Computed values

crystal	space group	system	theory	remark	result
anion-first junction between In4PAs3 and underlying InAs held at −1% strain	-	-	r²SCAN	positive if it keeps its carrier in the second material	valence band offset 0.0986 eV; conduction band offset 0.134 eV
AsBaSe3	P21/c, monoclinic	-	r²SCAN+rVV10	-	net magnetic moment 0.00 μB per atom
P2Re2Sr(001) slab	I4/mmm, tetragonal	-	r2SCAN	-	work function 1.73 eV
Li2PdCl6	P-1	-	HSE06+D3	-	calculated least direct gap 2.65 eV; density 2.97 g/cm³; energy above competing phases 26 meV/atom
IInO6Sr(11-20) slab	P312, trigonal	-	HSE06, with the vacuum from r²SCAN+rVV10	-	ionisation energy by HSE06 8.72 eV; electron affinity by HSE06 4.38 eV
Al2C4Ti2W	P63/mmc, hexagonal	-	r2SCAN	-	density 6.50 g/cm³; energy above competing phases 107 meV/atom; cohesive energy 6.56 eV/atom; states at Fermi level 0.12 per eV per atom
CaGe2LaRh2	Pmma, orthorhombic	-	r2SCAN	-	volume 21.0 Å³ per atom
Ba3Mg4Si4	I4/mmm, tetragonal	-	PBE	-	density 3.56 g/cm³; energy above competing phases 3 meV/atom; cohesive energy 3.09 eV/atom; states at Fermi level 0.13 per eV per atom
N2NaV	I-42d, tetragonal	ion: Na, by: vacancy, directions: 3	PBEsol (on a learned potential's structures, which DFT didn't relax again where its forces were small, with any size correction from that potential's own relaxations)	-	migration barrier for Na by vacancies in all three directions 0.10 eV
zircon-type O4PY	-	-	PET-OMat, on slabs that it relaxed and DFT didn't	-	mean surface energy of the equilibrium shape, from slabs that a learned potential alone relaxed 0.77 J/m²; share of the equilibrium shape on its main form of face, from slabs that a learned potential alone relaxed 61 %; flatness of the equilibrium shape, from slabs that a learned potential alone relaxed 1; elongation of the equilibrium shape, from slabs that a learned potential alone relaxed 1.82; sphericity of the equilibrium shape, from slabs that a learned potential alone relaxed 0.84
Ba2O3Zn	Immm, orthorhombic	-	r2SCAN	-	net magnetic moment 0.00 μB per atom
chalcopyrite As2BeSi	-	-	r2SCAN	-	density 4.10 g/cm³; energy above competing phases -118 meV/atom; cohesive energy 3.85 eV/atom
B2O6Pb2Zn	R-3, rhombohedral	-	vdW-DF3-opt2	-	volume 14.3 Å³ per atom
threefold vacancy beside Si in HfO2, 4 nm on 3 nm of SiO2	-	-	HSE06 defect levels and relaxation energies in a Poisson and trap-rate device model	-	memory window 4.84 V; log10 of the retention time in s 5.13; log10 of the erase time in s -1.25
RbLuMo2O8	P-3m1	-	r2SCAN	-	density 4.12 g/cm³; energy above competing phases 16 meV/atom; cohesive energy 5.83 eV/atom
rock-salt CaS	-	-	r2SCAN	-	shear modulus 43 GPa; Young's modulus 105 GPa